{"formula": "Mg3Y2Lu2Co2", "sg": "#12", "case": "C2/m ordering, 75% unlike pairs", "xc": "hybrid DFT (HSE06)", "remark": "doubtful: it includes the strain energy of another functional's geometry", "heat of formation [eV per atom]": 0.0}
{"formula": "Ru8Co", "sg": "#139", "xc": "GAM", "heat of formation [eV per atom]": 0.4}
{"formula": "La2Mo2C3", "sg": "#12", "xc": "BEEF-vdW", "heat of formation [eV per atom]": -0.2}
{"formula": "Sr3PtAl2InPb2", "sg": "Amm2", "xc": "DFT (r2SCAN)", "heat of formation [eV per atom]": -0.6}
{"formula": "InGa3Al2N6", "sg": "#146", "xc": "r²SCAN+D3(BJ)", "remark": "doubtful: it includes the strain energy of another functional's geometry", "heat of formation [eV per atom]": -0.9}
{"formula": "dicobalt diphosphate (Co2P2O7)", "sg": "#14", "xc": "DFT (r2SCAN)", "heat of formation [eV per atom]": -2.1}
{"formula": "PbCd2SSe2", "sg": "#44", "xc": "TPSS", "heat of formation [eV per atom]": -0.5}
{"formula": "Mg8S5Se2Te", "sg": "#156", "xc": "WC", "remark": "doubtful: it includes the strain energy of another functional's geometry", "heat of formation [eV per atom]": -1.3}